DFT results

Within r2SCAN+rVV10, the reaction O-H* + CCTBA → O-Co2(CO)6(C6H10·H)* (CCTBA = dicobalt hexacarbonyl tert-butylacetylene) on amorphous SiO2 with 4.1 OH per nm² (1.45 nm² cell) (remark: this method missed its lab check on barriers; one patch of a glass that a learned potential made; the reference surface relaxed to a lower form; the slab has a lower form) is found to have a transition-state energy (relative to the separated reactants) of 0.35 eV.